Computed values

| Compound | Space group | System | Theory | Result |
|---|---|---|---|---|
| VZrN2Cl | F222 | - | r2SCAN meta-GGA | net magnetization 0.00 μ_B/atom |
| AlB2-type VB2 | P6/mmm | -3% biaxial strain in the (0001) plane | MACE-MPA-0 (machine-learned potential) | strain-induced change in total energy 33.73 meV/atom; average of the two in-plane principal stresses (tension taken as positive) -24.29 GPa |
| ordered InP0.75As0.25 | Cm | - | PET-OMAD-S (machine-learned potential) | shear modulus (VRH average) 29.85 GPa; VRH Young's modulus 77.20 GPa |
| B2NP | P3m1 | +1% uniaxial strain along [0001] | GGA-PBEsol | lowest optical phonon frequency at Γ (imaginary shown as negative) 271.4 cm⁻¹ |